SevenNet-l3i5 (machine-learned potential) run on Hf5CN4 (R-3m), uniaxial strain ε = +1% along [0001] finished: energy relative to the unstrained cell = 1.053 meV/atom, uniaxial stress, positive in tension = 2.846 GPa
DFT-LDA run on ZrTiO4 (Cmmm), ε_biax = +1.6% in the (100) plane finished: energy relative to the unstrained cell = 9.603 meV/atom, mean in-plane stress, positive in tension = 8.248 GPa
PBE+D3(BJ) run on ZnSnO3 (R3c), ε_biax = +3% in the (0001) plane finished: energy relative to the unstrained cell = 20.36 meV/atom, mean in-plane stress, positive in tension = 9.190 GPa
EAM (force field) run on CoNiCu (P3m1), ε_biax = -0.75% in the (10-10) plane finished: energy relative to the unstrained cell = 1.168 meV/atom, mean in-plane stress, positive in tension = -2.229 GPa
PET-OMat-S (machine-learned potential) run on SnGe2Si5 (P3m1), ε_biax = +1.6% in the (0001) plane finished: energy relative to the unstrained cell = 5.576 meV/atom, mean in-plane stress, positive in tension = 2.338 GPa
MACE-MPA-0 (machine-learned potential) run on Pb2BiTaO6 (R-3), uniaxial strain ε = -2% along [11-20] finished: energy relative to the unstrained cell = 1.446 meV/atom, uniaxial stress, positive in tension = -1.390 GPa
MACE-MPA-0+D3(BJ) (machine-learned potential) run on alpha-cristobalite SiO2 (P41212), uniaxial strain ε = -1% along [001] finished: energy relative to the unstrained cell = 0.227 meV/atom, uniaxial stress, positive in tension = -0.531 GPa
PET-OMat-S (machine-learned potential) run on RuCoNi (P3m1), under biaxial strain of +3% in the (0001) plane, other dimensions fixed finished: energy relative to the unstrained cell = 33.09 meV/atom, mean in-plane stress, positive in tension = 13.75 GPa
SevenNet-l3i5 (machine-learned potential) run on Au7Cu3 (C2), ε_biax = +1.5% in the (100) plane finished: energy relative to the unstrained cell = 2.859 meV/atom, mean in-plane stress, positive in tension = 1.833 GPa
PET-MAD-S 1.6 (machine-learned potential) run on GeSi3 (P2/m), +2.4% biaxial strain in the (001) plane finished: energy relative to the unstrained cell = 13.37 meV/atom, mean in-plane stress, positive in tension = 4.169 GPa
EAM (force field) run on WMoAl10 (P312), under biaxial strain of +2% in the (0001) plane, other dimensions fixed finished: energy relative to the unstrained cell = 5.913 meV/atom, mean in-plane stress, positive in tension = 2.488 GPa
GFN1-xTB (tight binding) run on WMo3S3Se5 (P3m1), shear strain of +1.5% between the [0001] and [1-100] directions (remark: doubtful: it relaxed to a cell whose proportions differ from the given one's by over 8%) finished: energy relative to the unstrained cell = 0.110 meV/atom, shear stress = 0.129 GPa
PET-OMat-S (machine-learned potential) run on MgZnO2 (Pm), +2% biaxial strain in the (010) plane, other dimensions held finished: energy relative to the unstrained cell = 7.856 meV/atom, mean in-plane stress, positive in tension = 4.976 GPa
bond-order (force field) run on wurtzite CdSe (P63mc), uniaxial strain ε = +3% along [0001] finished: energy relative to the unstrained cell = 5.352 meV/atom, uniaxial stress, positive in tension = 2.089 GPa
PET-OMat-S (machine-learned potential) run on cubic Ti2C, ε_biax = +0.5% in the (001) plane finished: energy relative to the unstrained cell = 0.261 meV/atom, mean in-plane stress, positive in tension = 0.648 GPa
PET-OMAD-S (machine-learned potential) run on Zr3Mo3Si2 (R32), ε_biax = -1% in the (0001) plane finished: energy relative to the unstrained cell = 3.044 meV/atom, mean in-plane stress, positive in tension = -2.980 GPa
r2SCAN+D3(BJ)-ATM run on Cu3Sn (P63/mmc), uniaxial strain ε = +3% along [1-100] (remark: doubtful: the k-mesh, or the interpolation on it, may be too coarse) finished: energy relative to the unstrained cell = 2.620 meV/atom
PET-OMat-S+D3(BJ) (machine-learned potential) run on 2H-WSe2, ε_biax = -1% in the (0001) plane finished: energy relative to the unstrained cell = 2.811 meV/atom, mean in-plane stress, positive in tension = -2.298 GPa
DFT (PBE) run on Ta3VO10 (Pm), uniaxial strain ε = +2% along [100] finished: energy relative to the unstrained cell = 2.881 meV/atom, uniaxial stress, positive in tension = 3.370 GPa
PET-OMAD-S+D3(BJ) (machine-learned potential) run on Ba2TiSnO6 (P4/mmm), +3% uniaxial strain along [100] finished: energy relative to the unstrained cell = 9.367 meV/atom, uniaxial stress, positive in tension = 7.578 GPa
DFT (r2SCAN) run on Cd4SSe2Te (P3m1), ε_biax = -1.5% in the (0001) plane finished: energy relative to the unstrained cell = 3.831 meV/atom, mean in-plane stress, positive in tension = -1.258 GPa
PET-OMAD-S (machine-learned potential) run on Ag2Se (Fm-3m), under biaxial strain of +2.4% in the (001) plane, other dimensions fixed finished: energy relative to the unstrained cell = 10.02 meV/atom, mean in-plane stress, positive in tension = 2.905 GPa
DFT (PBEsol) run on GaAlAsSb (R3m), uniaxial strain ε = +1% along [0001] finished: energy relative to the unstrained cell = 0.829 meV/atom, uniaxial stress, positive in tension = 1.077 GPa
PET-MAD-S 1.6 (machine-learned potential) run on WMo (Cmmm), +4.5% shear strain between [100] and [001] finished: energy relative to the unstrained cell = 10.68 meV/atom, shear stress = 4.812 GPa
Stillinger-Weber (force field) run on zinc blende CdS, uniaxial strain ε = -1.5% along [001] finished: energy relative to the unstrained cell = 1.556 meV/atom, uniaxial stress, positive in tension = -1.332 GPa
PET-OMAD-S (machine-learned potential) run on Ba3Al2Si2 (Immm), ε_biax = +0.5% in the (001) plane finished: energy relative to the unstrained cell = 0.371 meV/atom, mean in-plane stress, positive in tension = 0.375 GPa
DFT (PBE) run on zinc blende GaSb, ε_biax = +1% in the (001) plane finished: energy relative to the unstrained cell = 1.323 meV/atom, mean in-plane stress, positive in tension = 0.708 GPa
PET-MAD-S 1.6 (machine-learned potential) run on Ge3Si2C7 (Cm), +2.4% biaxial strain in the (100) plane, other dimensions held finished: energy relative to the unstrained cell = 16.56 meV/atom, mean in-plane stress, positive in tension = 9.559 GPa
SevenNet-l3i5 (machine-learned potential) run on Mn3Co3Sn2 (P4mm), uniaxial strain ε = +0.75% along [100] (remark: not the ground state) finished: energy relative to the unstrained cell = 0.199 meV/atom, uniaxial stress, positive in tension = 0.513 GPa
GFN1-xTB (tight binding) run on Ge5Si3 (R3m), uniaxial strain ε = +0.75% along [0001] finished: energy relative to the unstrained cell = 0.468 meV/atom, uniaxial stress, positive in tension = 0.848 GPa
r2SCAN+D3(BJ) run on Cd2SnZnO4 (Pm), ε_biax = +1.2% in the (001) plane finished: energy relative to the unstrained cell = 1.408 meV/atom, mean in-plane stress, positive in tension = 1.424 GPa
CHGNet 0.3.0 (machine-learned potential) run on Heusler MnPd2Ge (Fm-3m), -1.5% biaxial strain in the (001) plane finished: energy relative to the unstrained cell = -2.068 meV/atom, mean in-plane stress, positive in tension = 1.289 GPa